Q: What does HSE06 + transition-state theory with r2SCAN prefactors give for H_i in a-Ga-Zn-O (Ga:Zn = 1:1) (162-atom sample no. 4) (remark: a learned potential made the glass; the activation energy is too high, to judge by measurements)?
A: The log10 of the defect diffusion coefficient in cm²/s at 100 °C, with the Fermi level at the CBM and trapping at charge -1 is -16.3, the log10 of the defect diffusion coefficient in cm²/s at 200 °C, with the Fermi level at the CBM and trapping at charge -1 is -13.1, the log10 of the defect diffusion coefficient in cm²/s at 300 °C, with the Fermi level at the CBM and trapping at charge -1 is -11.0 and the log10 of the defect diffusion coefficient in cm²/s at 400 °C, with the Fermi level at the CBM and trapping at charge -1 is -9.7.

Task: estimate the HISS + transition-state theory with r2SCAN prefactors result for an O vacancy in amorphous In-Ga-Zn oxide (In:Ga:Zn = 10:1:1) (mean over samples) (remark: a learned potential made the glass; not checked against measurements).
Answer: log₁₀ Dq (cm² s⁻¹), q = +2, at 100 °C -21.0, log₁₀ Dq (cm² s⁻¹), q = +2, at 200 °C -17.0, log₁₀ Dq (cm² s⁻¹), q = +2, at 300 °C -14.4 and log₁₀ Dq (cm² s⁻¹), q = +2, at 400 °C -12.5

Task: estimate the HISS + transition-state theory with r2SCAN prefactors result for missing oxygen atom in amorphous Ga-Zn oxide with an Ga-to-Zn atomic ratio of 5:1 (174-atom sample no. 1) (remark: a learned potential made the glass; not checked against measurements; corrected for the glass's own relaxation; a lower path may be missing).
Answer: log₁₀ Dq (cm² s⁻¹), q = +2, at 100 °C -29.9, log₁₀ Dq (cm² s⁻¹), q = +2, at 200 °C -23.9, log₁₀ Dq (cm² s⁻¹), q = +2, at 300 °C -20.0 and log₁₀ Dq (cm² s⁻¹), q = +2, at 400 °C -17.3

Task: estimate the r2SCAN + transition-state theory result for H_i in a-Sn-Zn-O (Sn:Zn = 1:1) (mean over samples) (remark: a learned potential made the glass; the activation energy is too high, to judge by measurements on In-Ga-Zn oxides).
Answer: log10 of the defect diffusion coefficient in cm²/s at 100 °C, with the Fermi level at the CBM and trapping at charge -1 -17.0, log10 of the defect diffusion coefficient in cm²/s at 200 °C, with the Fermi level at the CBM and trapping at charge -1 -13.8, log10 of the defect diffusion coefficient in cm²/s at 300 °C, with the Fermi level at the CBM and trapping at charge -1 -11.7 and log10 of the defect diffusion coefficient in cm²/s at 400 °C, with the Fermi level at the CBM and trapping at charge -1 -10.3

Q: What does HISS + transition-state theory with r2SCAN prefactors give for interstitial H in amorphous In-Al-Zn-O with an In:Al:Zn atomic ratio of 3:1:2 (mean over samples) (remark: a learned potential made the glass; the activation energy is too high, to judge by measurements on In-Ga-Zn oxides)?
A: The log₁₀ Dq (cm² s⁻¹), q = +1, at 100 °C is -19.4, the log₁₀ Dq (cm² s⁻¹), q = +1, at 200 °C is -15.5, the log₁₀ Dq (cm² s⁻¹), q = +1, at 300 °C is -13.0 and the log₁₀ Dq (cm² s⁻¹), q = +1, at 400 °C is -11.3.

Q: What does r2SCAN + transition-state theory give for H_i in a-In-Si-O (In:Si = 5:1) (155-atom sample no. 4) (remark: a learned potential made the glass; the activation energy is too high, to judge by measurements on In-Ga-Zn oxides)?
A: The log₁₀ Dq (cm² s⁻¹), q = +1, at 100 °C is -19.8, the log₁₀ Dq (cm² s⁻¹), q = +1, at 200 °C is -15.8, the log₁₀ Dq (cm² s⁻¹), q = +1, at 300 °C is -13.2 and the log₁₀ Dq (cm² s⁻¹), q = +1, at 400 °C is -11.3.

Task: estimate the HSE06 + transition-state theory with r2SCAN prefactors result for H_i in a-In-Ge-O (In:Ge = 5:1) (155-atom sample no. 1) (remark: a learned potential made the glass; the activation energy is too high, to judge by measurements on In-Ga-Zn oxides).
Answer: log₁₀ Dq (cm² s⁻¹), q = +1, at 100 °C -12.7, log₁₀ Dq (cm² s⁻¹), q = +1, at 200 °C -10.4, log₁₀ Dq (cm² s⁻¹), q = +1, at 300 °C -9.0 and log₁₀ Dq (cm² s⁻¹), q = +1, at 400 °C -8.0

Q: What does HISS + transition-state theory with r2SCAN prefactors give for H_i in a-In-Sn-O (In:Sn = 9:1) (mean over samples) (remark: a learned potential made the glass; the activation energy is too high, to judge by measurements on In-Ga-Zn oxides)?
A: The log₁₀ Dq (cm² s⁻¹), q = +1, at 100 °C is -18.2, the log₁₀ Dq (cm² s⁻¹), q = +1, at 200 °C is -14.6, the log₁₀ Dq (cm² s⁻¹), q = +1, at 300 °C is -12.2 and the log₁₀ Dq (cm² s⁻¹), q = +1, at 400 °C is -10.6.

Q: What does HSE06 + transition-state theory with r2SCAN prefactors give for hydrogen interstitial in low-density a-InGaZnO₄ with a density of 4.75 g cm⁻³ (168-atom sample no. 4) (remark: a learned potential made the glass; the activation energy is too high, to judge by measurements)?
A: The log₁₀ Dq (cm² s⁻¹), q = +1, at 100 °C is -16.1, the log₁₀ Dq (cm² s⁻¹), q = +1, at 200 °C is -13.0, the log₁₀ Dq (cm² s⁻¹), q = +1, at 300 °C is -11.0 and the log₁₀ Dq (cm² s⁻¹), q = +1, at 400 °C is -9.7.

Task: estimate the HSE06 (relaxed in HSE06) + transition-state theory with r2SCAN prefactors result for V_O in a-In-Ga-Zn-O (In:Ga:Zn = 3:2:1) (174-atom sample no. 6) (remark: a learned potential made the glass; not checked against measurements; corrected for the glass's own relaxation).
Answer: log₁₀ Dq (cm² s⁻¹), q = +2, at 100 °C -22.4, log₁₀ Dq (cm² s⁻¹), q = +2, at 200 °C -17.5, log₁₀ Dq (cm² s⁻¹), q = +2, at 300 °C -14.2 and log₁₀ Dq (cm² s⁻¹), q = +2, at 400 °C -11.9

Q: What does HSE06 (relaxed in HSE06) + transition-state theory with r2SCAN prefactors give for interstitial H in amorphous In-Si oxide (In:Si = 14:1) (mean over samples) (remark: a learned potential made the glass; the activation energy is too high, to judge by measurements on In-Ga-Zn oxides)?
A: The log₁₀ Dq (cm² s⁻¹), q = +1, at 100 °C is -17.8, the log₁₀ Dq (cm² s⁻¹), q = +1, at 200 °C is -14.4, the log₁₀ Dq (cm² s⁻¹), q = +1, at 300 °C is -12.1 and the log₁₀ Dq (cm² s⁻¹), q = +1, at 400 °C is -10.5.

Q: What does DD-PBE0 + transition-state theory with r2SCAN prefactors give for interstitial H in amorphous In-Ga-Zn-O with an In:Ga:Zn atomic ratio of 5:1:6 (mean over samples) (remark: a learned potential made the glass; the activation energy is too high, to judge by measurements)?
A: The log₁₀ Dq (cm² s⁻¹), q = +1, at 100 °C is -15.5.